rhombohedral NaScNb(PO$_4$)$_3$ [R3c, no. 161] / r²SCAN shifted to the HSE06 gap / refractive index perpendicular to the c axis at 589 nm 1.77 / real part of the refractive index for E ∥ c at 589 nm 1.79
orthorhombic SrCa$_2$Te$_3$ [Immm, no. 71] / r²SCAN+rVV10 shifted to the HSE06 gap / n (E ∥ a, λ = 589 nm) 2.57 / RI at 589 nm (along b) 2.56 / real part of the refractive index for E ∥ c at 589 nm 2.57
CsScGeS₃ [P2₁/m] / r²SCAN+rVV10 shifted to the HSE06 gap / refractive index (589 nm, 17° from c) 2.49 / n(589 nm) at 41° from the a axis 2.85 / RI at 589 nm (along b) 3.35
Cr3Am(BO3)4 [C2] / r²SCAN+U shifted to the HSE06 gap / n(589 nm) at 43° from the a axis 1.85 / refractive index (589 nm, 21° from c) 1.93 / RI at 589 nm (along b) 1.94
tetragonal Rb$_2$SnIBr$_5$ [I4mm, no. 107] / r²SCAN+rVV10 shifted to the HSE06 gap / refractive index perpendicular to the c axis at 589 nm 2.00 / real part of the refractive index for E ∥ c at 589 nm 2.23
monoclinic Fe(SeO$_3$)$_2$ [P2$_1$/c, no. 14] / r²SCAN+U shifted to the HSE06 gap / refractive index (589 nm, 21° from c) 1.71 / RI at 589 nm (along b) 2.24 / n(589 nm) at 13° from the a axis 2.84
monoclinic Cs$_3$CePu$_2$Te$_6$ [C2/m, no. 12] / r²SCAN+rVV10 shifted to the HSE06 gap / principal refractive index at 589 nm (axis nearly normal to the ab plane) 2.32 / n(589 nm) at 3° from the a axis 2.58 / RI at 589 nm (along b) 2.59
orthorhombic LiNiAsO$_4$ [Pnma, no. 62] / r²SCAN+U shifted to the HSE06 gap / n (E ∥ a, λ = 589 nm) 1.84 / RI at 589 nm (along b) 1.82 / real part of the refractive index for E ∥ c at 589 nm 1.88